First-principles data

monoclinic HfO$_2$ (P2$_1$/c), O self-interstitial complexed with Ti incorporated on the Hf sublattice, charge +1, spin 1/2, about C1 symmetry, nucleus: Hf with 8 O at 2.08 to 2.35 Å, 2.17 Å from the atom with the most spin; PBEsol on HSE06 geometries; spin density integrated over the atom's Voronoi cell -0.009 electrons
low quartz (SiO$_2$), Na in an interstitial position complexed with Zr incorporated on the Si sublattice, charge 0, spin 1/2, about C1 symmetry, nucleus: Zr with 4 O at 1.97 to 2.06 Å, part of the defect and with the most spin; r2SCAN on HSE06 geometries (remark: this charge is never the stable one); spin density integrated over the atom's Voronoi cell 0.650 electrons
HfZrO4 (Pc), Sr on Hf's site next to interstitial H, polar orthorhombic phase, Hf and Zr in alternate (001) planes, charge 0, spin 1/2, about C1 symmetry, nucleus: Hf with 7 O at 2.03 to 2.25 Å, 2.09 Å from the atom with the most spin; hybrid DFT (HSE06) (remark: this charge is never the stable one); spin density integrated over the atom's Voronoi cell -0.014 electrons; s-orbital spin population in the atom's PAW sphere -0.001 electrons; local p-channel spin population (PAW-sphere projection) -0.001 electrons; atomic d spin population ρ$_d$ (PAW sphere) -0.013 electrons
zinc-blende GaP (F-43m), Cd on Ga's site next to a vacancy of P, charge +1, spin 1/2, about Cs symmetry, nucleus: Ga with 3 P at 2.31 to 2.32 Å, 4.3 Å from the atom with the most spin; r2SCAN on HSE06 geometries (remark: this charge is never the stable one); spin density integrated over the atom's Voronoi cell 0.141 electrons
rutile SnO2 (P42/mnm), Au on Sn's site, charge 0, spin 1/2, about C2h symmetry, nucleus: Sn with 6 O at 2.05 to 2.09 Å, 3.71 Å from the atom with the most spin, mean of 4 alike; hybrid DFT (HSE06); spin density integrated over the atom's Voronoi cell 0.001 electrons
4H-SiC, vanadium incorporated on the Si sublattice complexed with C on the Si site, 4H polytype, charge 0, spin 1/2, on the quasi-cubic site of Si and the quasi-cubic site of Si, about C1 symmetry, nucleus: V with 4 C at 1.96 to 1.99 Å, part of the defect and with the most spin; r2SCAN on HSE06 geometries; spin density integrated over the atom's Voronoi cell 0.970 electrons
AlN, Al vacancy complexed with Y incorporated on the Al sublattice, charge -2, spin 1/2, about Cs symmetry, nucleus: Y with 4 N at 2.17 to 2.26 Å, part of the defect, 4.51 Å from the atom with the most spin; hybrid DFT (HSE06); spin density integrated over the atom's Voronoi cell 0.002 electrons; local p-channel spin population (PAW-sphere projection) 0.002 electrons
rutile TiO2 (P42/mnm), vanadium (V, which isn't a vacancy) on Ti's site, charge 0, spin 1/2, about C2v symmetry, nucleus: Ti with 6 O at 1.90 to 2.01 Å, 2.92 Å from the atom with the most spin, mean of 2 alike; r2SCAN on HSE06 geometries (remark: its structure isn't quite that of the measured centre); spin density integrated over the atom's Voronoi cell 0.012 electrons
cubic Y$_2$O$_3$, N incorporated on the O sublattice complexed with Ca incorporated on the Y sublattice, charge +1, spin 1/2, on the Y site with 6 O at a mean 2.28 Å, about C1 symmetry, nucleus: O with 4 Y at 2.22 to 2.35 Å, 3.01 Å from the atom with the most spin; r2SCAN on HSE06 geometries; spin density integrated over the atom's Voronoi cell 0.008 electrons
GaN, Sc incorporated on the Ga sublattice complexed with Fe incorporated on the Ga sublattice, charge +1, spin 2, about C1 symmetry, nucleus: Fe with 4 N at 1.87 to 1.94 Å, part of the defect and with the most spin; PBEsol on HSE06 geometries; spin density integrated over the atom's Voronoi cell 3.205 electrons
Ge, Co substitutional, at the measured lattice, charge 0, spin 1/2, about C3v symmetry, nucleus: Ge with 4 Ge at 2.45 to 2.47 Å, 3.97 Å from the atom with the most spin, mean of 6 alike; r2SCAN on HSE06 geometries (remark: may be spin-contaminated); spin density integrated over the atom's Voronoi cell -0.014 electrons
HfSiO4 (I41/amd), B on Si's site next to P on Si's site, charge -1, spin 1/2, about C1 symmetry, nucleus: Hf with 8 O at 2.11 to 2.27 Å, 3.48 Å from the atom with the most spin; PBEsol on HSE06 geometries (remark: this charge is never the stable one); spin density integrated over the atom's Voronoi cell 0.013 electrons
diamond cubic Si (Fd-3m), In on Si's site next to interstitial Cr, charge +1, spin 2, about Cs symmetry, nucleus: Si with 4 Si at 2.32 to 2.36 Å, 4.84 Å from the atom with the most spin, mean of 2 alike; r2SCAN on HSE06 geometries; spin density integrated over the atom's Voronoi cell 0.008 electrons
monoclinic ZrO$_2$ (P2$_1$/c), F in an interstitial position complexed with Cl incorporated on the O sublattice, charge -1, spin 1/2, on the O site with 3 Zr at a mean 2.09 Å, about C1 symmetry, nucleus: Zr with 7 O at 2.06 to 2.28 Å, 3.16 Å from the atom with the most spin; PBEsol on HSE06 geometries; spin density integrated over the atom's Voronoi cell 0.133 electrons
zinc-blende Si$_{0.5}$Ge$_{0.5}$, Au incorporated on the Si sublattice, an ordered alloy, charge 0, spin 1/2, about Cs symmetry, nucleus: Si with 4 Ge at 2.38 to 2.41 Å, 2.38 Å from the atom with the most spin, mean of 2 alike; PBEsol on HSE06 geometries (remark: not the lowest state that a search found; the ground state is unsure; sensitive to the k-mesh); spin density integrated over the atom's Voronoi cell 0.036 electrons
beta-Si$_3$N$_4$, Re incorporated on the Si sublattice, charge +2, spin 1/2, about Cs symmetry, nucleus: Re with 4 N at 1.84 to 1.87 Å, part of the defect and with the most spin; PBEsol on HSE06 geometries; spin density integrated over the atom's Voronoi cell 0.589 electrons